Simulation summary

| crystal | case | functional | remark | result |
|---|---|---|---|---|
| V_O in a-In-Ga-Zn-O (In:Ga:Zn = 1:3:2) | 168-atom cell, configuration 4, Fermi energy at the conduction band edge, ½O2 reference | HISS | a learned potential made the glass; not checked against measurements; corrected for the glass's own relaxation | lowest formation energy plus long-range migration barrier (charge +2) 5.31 eV |
| amorphous indium gallium zinc oxide (In:Ga:Zn = 1:4:1 in atomic ratio) with interstitial hydrogen | 174-atom cell, configuration 1, Fermi energy at the conduction band edge, ½H2 reference | r²SCAN | a learned potential made the glass; the activation energy is too high, to judge by measurements | lowest formation energy plus long-range migration barrier (charge +1) 0.48 eV |
| an O vacancy in amorphous InGaZnO4 | 168-atom sample no. 6, Fermi level at the conduction band minimum, against ½O2 | HSE06 (relaxed in HSE06) | a learned potential made the glass; not checked against measurements | lowest formation energy plus long-range migration barrier (charge +2) 3.66 eV |
| amorphous indium gallium zinc oxide (In:Ga:Zn = 3:1:2 in atomic ratio) with interstitial hydrogen | 168-atom cell, configuration 5, Fermi energy at the conduction band edge, ½H2 reference | HSE | a learned potential made the glass; the activation energy is too high, to judge by measurements; the highest saddle's energy is only estimated | lowest formation energy plus long-range migration barrier (charge +1) 0.10 eV |
| V_O defect in amorphous In-Ga oxide, In/Ga = 1/5 | 180-atom cell, configuration 6, Fermi energy at the conduction band edge, ½O2 reference | DD-PBE0 | a learned potential made the glass; not checked against measurements; corrected for the glass's own relaxation | lowest formation energy plus long-range migration barrier (charge +2) 5.76 eV |
| H interstitial in amorphous In-Zn-O (In:Zn = 1:5) | mean over samples, Fermi level at the conduction band minimum, against ½H2 | HSE06 (relaxed in HSE06) | a learned potential made the glass; the activation energy is too high, to judge by measurements | lowest formation energy plus long-range migration barrier (charge +1) 0.10 eV |
| interstitial H in amorphous In-Ga-Zn oxide (In:Ga:Zn = 4:2:3) | 168-atom sample no. 1, Fermi level at the conduction band minimum, against ½H2 | HISS | a learned potential made the glass; the activation energy is too high, to judge by measurements; the highest saddle's energy is only estimated | lowest formation energy plus long-range migration barrier (charge +1) 0.74 eV |
| amorphous indium gallium zinc oxide (In:Ga:Zn = 1:2:1 in atomic ratio) with interstitial hydrogen | 171-atom cell, configuration 6, Fermi energy at the conduction band edge, ½H2 reference | HSE06 (relaxed in HSE06) | a learned potential made the glass; the activation energy is too high, to judge by measurements | lowest formation energy plus long-range migration barrier (charge +1) 0.54 eV |
| interstitial H in amorphous In-Ga-Zn oxide (In:Ga:Zn = 2:3:1) | 174-atom sample no. 6, Fermi level at the conduction band minimum, against ½H2 | HISS | a learned potential made the glass; the activation energy is too high, to judge by measurements | lowest formation energy plus long-range migration barrier (charge +1) 0.76 eV |
| an O vacancy in amorphous In-Zn oxide (In:Zn = 1:1) | 162-atom sample no. 7, Fermi level at the conduction band minimum, against ½O2 | DD-PBE0 | a learned potential made the glass; not checked against measurements; corrected for the glass's own relaxation | lowest formation energy plus long-range migration barrier (charge +2) 3.39 eV |
| interstitial H in amorphous Ga-Zn oxide (Ga:Zn = 1:5) | 150-atom sample no. 6, Fermi level at the conduction band minimum, against ½H2 | HSE06 (relaxed in HSE06) | a learned potential made the glass; the activation energy is too high, to judge by measurements | lowest formation energy plus long-range migration barrier (charge +1) 0.47 eV |
| amorphous indium gallium zinc oxide (In:Ga:Zn = 2:1:2 in atomic ratio) with interstitial hydrogen | 161-atom cell, configuration 5, Fermi energy at the conduction band edge, ½H2 reference | HSE | a learned potential made the glass; the activation energy is too high, to judge by measurements | lowest formation energy plus long-range migration barrier (charge +1) 0.11 eV |
| an O vacancy in amorphous In-Ga-Zn oxide (In:Ga:Zn = 10:1:1) | 177-atom sample no. 3, Fermi level at the conduction band minimum, against ½O2 | HSE | a learned potential made the glass; not checked against measurements; corrected for the glass's own relaxation | lowest formation energy plus long-range migration barrier (charge +2) 2.18 eV |
| V_O in a-In-Ga-Zn-O (In:Ga:Zn = 4:1:1) | 174-atom cell, configuration 3, Fermi energy at the conduction band edge, ½O2 reference | HSE06 (relaxed in HSE06) | a learned potential made the glass; not checked against measurements | lowest formation energy plus long-range migration barrier (charge +2) 3.05 eV |
| H interstitial in amorphous Ga-Zn-O (Ga:Zn = 5:1) | 174-atom cell, configuration 1, Fermi energy at the conduction band edge, ½H2 reference | HISS | a learned potential made the glass; the activation energy is too high, to judge by measurements | lowest formation energy plus long-range migration barrier (charge +1) 1.29 eV |
| amorphous indium gallium zinc oxide (In:Ga:Zn = 1:3:6 in atomic ratio) with interstitial hydrogen | 154-atom cell, configuration 8, Fermi energy at the conduction band edge, ½H2 reference | r²SCAN | a learned potential made the glass; the activation energy is too high, to judge by measurements | lowest formation energy plus long-range migration barrier (charge +1) 0.18 eV |